Q: What does DSH+SOC give for monoclinic KNaCdS₂ [No. 13] (on the lattice of KAgCdS2)?
A: The calculated smallest direct gap is 3.415 eV.

Task: estimate the evGW0@r2SCAN result for RbLi2BiBr3Cl3 [P1] (+1% biaxial strain in the (100) plane).
Answer: calculated smallest direct gap 6.065 eV